DFT results

1. h-BN, nitrogen-on-boron antisite next to boron-site beryllium, using measured cell parameters, net charge +1: r2SCAN (remark: such values missed their lab check, which had only other elements) initial-state chemical shift of the boron 1s binding energy, referenced to the perfect lattice, for the atom with the higher value of 2 distinct kinds lying 3.8 Å from the centre of the defect 1.84 eV